Crystal; Symmetry; Theory; Computed band gap E_g [eV]
Sr6SiGeO2; Imm2; r²SCAN+D3(BJ); 0.43
MgHg4Se3Te2; R3m; HSE; 0.00